With LAK on r²SCAN geometries, we obtain for a Ga atom (neighbours O at 1.81, 1.82 and 1.87 Å; nearest metal In at 2.81 Å; 1.85 Å from the defect) with the most spin in its sphere at an O vacancy (charge +1; the missing O was bonded to 2 In and 1 Ga; nearest metals Ga at 1.8 Å, In at 2.1 Å, Zn at 3.3 Å, In at 3.5 Å and In at 3.7 Å) in amorphous InGaZnO₄ with a low mass density of 4.75 g cm⁻³ (remark: a learned potential made the glass; this form is never the stable one in HSE06) a net s spin on the atom (in its PAW sphere) of 0.053 electrons, a net p spin on the atom (in its PAW sphere) of 0.074 electrons and a net d spin on the atom (in its PAW sphere) of 0.012 electrons.